Computed values

r2SCAN gives tetragonal Ba<sub>2</sub>HfReN<sub>5</sub> in I4/mmm a net magnetization of 0.00 Bohr magnetons per atom.
r2SCAN+rVV10 predicts that monoclinic IrTaO<sub>5</sub> in P2<sub>1</sub>/c (remark: the magnetic order is undecided) has a net magnetization of 0.00 Bohr magnetons per atom.
r2SCAN predicts that Mn2Rh3O8H in R-3m (remark: the magnetic order is undecided) has a net magnetization of 0.00 Bohr magnetons per atom.
r2SCAN gives rhombohedral LiRuO<sub>3</sub> in R-3 a net magnetization of 0.00 Bohr magnetons per atom.
r2SCAN+U gives cubic Ba<sub>3</sub>Co<sub>3</sub>Fe<sub>2</sub>O<sub>12</sub> in Ia-3d a net magnetization of 0.25 Bohr magnetons per atom.
r2SCAN predicts that tetragonal ThTi<sub>6</sub>N<sub>2</sub> in I4/mmm has a net magnetization of 0.00 Bohr magnetons per atom.
r2SCAN gives ThC in P-62m a net magnetization of 0.00 Bohr magnetons per atom.
r2SCAN gives trigonal Ga<sub>2</sub>Al<sub>4</sub>O<sub>7</sub> in P-3 a net magnetization of 0.00 Bohr magnetons per atom.
r2SCAN+rVV10 predicts that tetragonal MgCN<sub>2</sub> in I-42d has a net magnetization of 0.00 Bohr magnetons per atom.
r2SCAN gives rhombohedral MgVO<sub>2</sub> in R-3m a net magnetization of 0.00 Bohr magnetons per atom.
r2SCAN predicts that Y2Mn3Al in R-3m has a net magnetization of 0.00 Bohr magnetons per atom.
r2SCAN gives tetragonal KClO<sub>3</sub> in I-42m a net magnetization of 0.00 Bohr magnetons per atom.